We ran MACE-MPA-0 (machine-learned potential) on Ru substituting for Al in Pt3Al (space group I4/mcm) (1 in 8) and found that its substitutional energy is 3.49 eV.
We ran PET-OMat-S (machine-learned potential) on W₃Ta₂Si₁₀ (space group C2/m) and found that its softest optical mode frequency at q = 0 (negative if unstable) is 112.6 1/cm.
We ran hybrid DFT (HSE06) on AlHgSCl (space group P3m1) and found that its E_form is -1.03 eV atom⁻¹.
When CrMnY₄Mg₂B₂ (space group I4/mmm) is calculated with MACE-MPA-0 (machine-learned potential), the E_form is 0.01 eV atom⁻¹.